Calculated properties

crystal	system	method	remark	result
Pd (111) deposited on NbO2 (101)	-	r²SCAN+rVV10	this method failed a lab check: work of separation	work of separation 1.99 J/m²
WSi2 (101) deposited on As2S3 (010)	-	r²SCAN+rVV10	this method failed a lab check: work of separation	work of separation 1.09 J/m²
CoSn (0001) deposited on cubic ZrO2 (111)	-	r²SCAN+rVV10	-	shortest distance across 1.93 Å; interface dipole 0.26 eV
TiN on ZnSe(001)	-	r²SCAN with HSE06 band edges	this method failed a lab check: a barrier's change between two contacts on one III–V crystal; this method failed a lab check: a barrier's change between two nitrides or other such compounds on Si or Ge	electron barrier 1.02 eV; hole barrier 1.27 eV
Pnma Ni3B(010) on P63/mmc LiNbO2(0001)	-	r²SCAN+rVV10	this method failed a lab check: work of separation	work of separation 1.66 J/m²
LaS on a Si (110) substrate	-	r²SCAN with HSE06 band edges	this method failed its lab check	electron barrier 0.84 eV; hole barrier 0.28 eV
AlGaN2 (100) [wurtzite (11-20)] deposited on cubic ZrO2 (110)	-	r²SCAN+rVV10	-	work of separation 2.02 J/m²; shortest distance across 1.76 Å; interface dipole 1.87 eV
a-La0.8Be0.2O1.4/GaN stack	-	r²SCAN with hybrid band edges	a learned potential made the glass	hole barrier 0.441 eV
YIn3 on a BAs (001) substrate	-	r2SCAN	-	interface energy 0.23 J/m²
I-42d AgInS2(103) on I-42d CuAlTe2(103)	-	HSE06	not checked against measurements	valence offset (film less substrate) -0.92 eV; conduction offset (film less substrate) -1.57 eV
Pm-3m SrTiO3(110), distorted by relaxation, on monolayer MoS2	-	r²SCAN+rVV10	it rests on a soft mode; an idealized interface; this method failed its lab check	inverse interface capacitance with relaxed ions 8.9 m²/F; added equivalent oxide thickness with relaxed ions 3.1 Å
Fm-3m Fe3Si(110) on Fm-3m CrN(100)	-	r²SCAN+rVV10 with HSE06 band edges	this method failed a lab check: a barrier's change between two metals on one substrate	electron barrier 0.58 eV; hole barrier 1.03 eV
LaPd3 (100) deposited on CoSn2 (101)	-	r²SCAN+rVV10	-	work of separation 2.87 J/m²; shortest distance across 2.58 Å; contact potential 0.31 eV
β-Al1.25Ga0.75O3/β-Ga2O3 on β-Ga2O3(010)	-	a dielectric-dependent hybrid + spin-orbit coupling	this method failed a lab check: barrier for holes	hole barrier from the first layer into the second -0.057 eV
SrCaGe (100) contacted by Ta3B2 (110)	-	r²SCAN+rVV10 with HSE06 band edges	this method failed a lab check: a barrier's change between two metals on one substrate	electron barrier -0.21 eV; hole barrier 1.06 eV
interface of Al0.625Ga0.375Sb with InAs0.875Sb0.125, (001) orientation, at the in-plane lattice constant of GaAs0.125Sb0.875	-	HSE06 + spin-orbit coupling	-	electron barrier from the first layer into the second -1.315 eV; hole barrier from the first layer into the second 0.227 eV; computed first layer's gap 1.225 eV; computed second layer's gap 0.137 eV
Nb3B2 (110) deposited on Sr4P2O (001)	-	r²SCAN+rVV10	-	shortest distance across 2.57 Å; interface dipole 1.28 eV
Ru2B3 on a Ga2AsSb (001) substrate	-	r2SCAN	-	interface energy 1.17 J/m²
Mo0.25W0.75S2 on MoTe2	-	HSE06 with r²SCAN's spin-orbit shift	-	computed lower sheet's gap 1.367 eV; computed upper sheet's gap 2.048 eV
interface of In0.0625Al0.4375Ga0.5N with Al0.5625Ga0.4375N, (0001) orientation, at the in-plane lattice constant of GaN	-	HSE06 + spin-orbit coupling	this method failed a lab check: barrier for holes	hole barrier from the first layer into the second 0.036 eV
Cs2GeF6 (111) deposited on InSe (0001) (P6_3/mmc)	-	r²SCAN+rVV10	-	work of separation 0.16 J/m²; shortest distance across 3.54 Å; interface dipole -0.32 eV
crystalline Ta3MoC4/a-HfSiO4 gate stack	-	r2SCAN	a learned potential made the glass	work function of the parted electrode 3.756 eV; unrelaxed work of separation 1.282 J/m²
P in place of Si at the interface of TiC(111) on 4H-SiC(000-1)	0.76×10¹⁴ per cm²	r2SCAN	a nearly equal site gives another shift; the Fermi level reaches a band edge; an idealized interface; this method failed its lab check on Si and Ge	shift of the electron barrier (doped less clean) -0.13 eV
crystalline MoTa/a-ZrO2 gate stack, with 2 interfacial O atoms per nm²	-	r2SCAN	a learned potential made the glass; this method failed its lab check	effective work function 3.817 eV